First-principles data

pyrite-type palladium diantimonide, neutral Sb interstitial, supercell size: 24 atoms, chemical potential limit: Pd-rich by optB88-vdW (remark: doubtful: it includes the strain energy of another functional's geometry) => formation energy 5.04 eV
Nb2SC MAX phase, neutral vacant S site, 32 atoms per supercell, pure elements as reference by PBEsol => formation energy 2.54 eV
B20 ruthenium monosilicide, neutral Si antisite on the Ru site, supercell size: 32 atoms, chemical potential limit: Si-rich by LDA => formation energy 0.63 eV
magnesium cadmium zinc oxide MgCdZn4O6 [P3m1], neutral vacant Zn site (site 1 of 4), 36 atoms per supercell, pure elements as reference by PBE+D3 (remark: doubtful: it includes the strain energy of another functional's geometry) => formation energy 6.01 eV
barium yttrium copper oxide BaYCu2O5 [P4/mmm], neutral vacant O site (site 2 of 2), 36 atoms per supercell, pure elements as reference by r²SCAN (remark: doubtful: it includes the strain energy of another functional's geometry) => formation energy 0.86 eV
TaMoTe4 [P-6m2], neutral Te vacancy (next to 3 Ta), 24-atom cell, from the pure elements by optB88-vdW (remark: doubtful: it includes the strain energy of another functional's geometry) => formation energy 2.28 eV
lanthanum rhodium boride LaRh3B2 [P6/mmm], neutral Rh antisite on the B site, 36 atoms per supercell, pure elements as reference by PET-MAD-S 1.6 (machine-learned potential) => formation energy 2.13 eV
ferroelectric lithium niobate [R3c], neutral Nb antisite on the Li site, 40 atoms per supercell, pure elements as reference by r²SCAN => formation energy 2.82 eV
vanadium(II) fluoride (VF2) [P4_2/mnm], neutral vacant vanadium site, supercell size: 24 atoms, chemical potential limit: F-rich by PBE => formation energy -8.25 eV
BiSc2O4Cl [P4/mmm], neutral vacant Cl site, 32 atoms per supercell, pure elements as reference by PBEsol => formation energy 4.34 eV
L12 Pd3Co, neutral Pd antisite on the Co site, supercell size: 32 atoms, chemical potential limit: Co-rich by PBEsol (remark: doubtful: it includes the strain energy of another functional's geometry) => formation energy -0.72 eV
hafnium zirconium titanium silicide Hf3ZrTi4Si8 [Pm], neutral vacant Ti site (site 1 of 4), 32 atoms per supercell, pure elements as reference by r²SCAN (remark: doubtful: it includes the strain energy of another functional's geometry) => formation energy 3.44 eV
GaAlSbAs [R3m], neutral Al-on-Ga antisite, 28-atom cell, from the pure elements by LDA (remark: doubtful: it includes the strain energy of another functional's geometry) => formation energy -0.08 eV
B2CS [R3m], neutral H interstitial, 28 atoms per supercell, pure elements as reference by SevenNet-0 (machine-learned potential) => formation energy -0.08 eV
α-cuprous aluminum tetrachloride, neutral Cu interstitial, 24 atoms per supercell, pure elements as reference by LDA (remark: doubtful: it includes the strain energy of another functional's geometry) => formation energy 2.56 eV
InGa2AlO6 [Cm], neutral Al-on-Ga antisite (6-fold site), 30-atom cell, from the pure elements by PBE (remark: doubtful: it includes the strain energy of another functional's geometry) => formation energy -3.07 eV
C15 PrMg2, neutral Mg antisite on the Pr site, supercell size: 24 atoms, chemical potential limit: Mg-rich by r²SCAN (remark: doubtful) => formation energy 0.17 eV
palladium lead sulfide Pd3Pb2S2 [R-3m], neutral Pd antisite on the Pb site (6-fold site), 28 atoms per supercell, pure elements as reference by PBEsol => formation energy 1.72 eV
2H-molybdenum disulfide [P6_3/mmc], neutral S antisite on the Mo site, supercell size: 24 atoms, chemical potential limit: S-rich by LDA (remark: doubtful: it includes the strain energy of another functional's geometry) => formation energy 2.47 eV
Si7C5Ge2 [P1], neutral vacant Ge site (site 1 of 2), 28 atoms per supercell, pure elements as reference by LDA (remark: doubtful: it includes the strain energy of another functional's geometry) => formation energy 1.32 eV
TiPt8 [I4/mmm], neutral Pt vacancy (next to 11 Pt and 1 Ti), 27-atom cell, Pt-rich by r²SCAN (remark: doubtful: it includes the strain energy of another functional's geometry) => formation energy 1.57 eV
hafnium nitride Hf8N5 [P-4m2], neutral O interstitial, supercell size: 26 atoms, chemical potential limit: Hf-rich by r²SCAN (remark: doubtful) => formation energy -4.87 eV
hafnium tantalum carbide Hf2TaC3 [Immm], neutral vacant C site (site 1 of 2), 30 atoms per supercell, pure elements as reference by PBEsol => formation energy 1.08 eV
Mg2AlInP2O10 [P21], neutral O vacancy (site 5 of 10), 32-atom cell, from the pure elements by PBEsol => formation energy 4.97 eV
BaPbSSe [R3m], neutral Pb vacancy, 28-atom cell, from the pure elements by PBE => formation energy 3.18 eV
MnP-type platinum silicide, neutral vacant Si site, supercell size: 32 atoms, chemical potential limit: Pt-rich by PBE => formation energy -0.64 eV
Sb2SSeI2 [Pmn2_1], neutral Sb antisite on the I site (site 2 of 2), 24 atoms per supercell, pure elements as reference by PBE+D3 => formation energy 2.29 eV
NbZrCN [P4/mmm], neutral C interstitial, 32-atom cell, from the pure elements by MACE-MPA-0 (machine-learned potential) => formation energy 4.28 eV
TiAl2 [Cmmm], neutral O interstitial, 36-atom cell, Al-rich by PBEsol => formation energy -2.86 eV
Ge2Si5 [P1], neutral vacant Si site (site 4 of 10), supercell size: 28 atoms, chemical potential limit: Si-rich by PET-OMat-S (machine-learned potential) => formation energy 2.74 eV
SnSi2Ge3 [I-4m2], neutral Ge vacancy (next to 4 Si), 54-atom cell, from the pure elements by vdW-DF-C09 (remark: doubtful: it includes the strain energy of another functional's geometry) => formation energy 2.25 eV
ordered TiSi0.5Ge0.5 [P2_1/m], neutral vacant Ti site (site 2 of 4), 32 atoms per supercell, pure elements as reference by PBEsol => formation energy 3.24 eV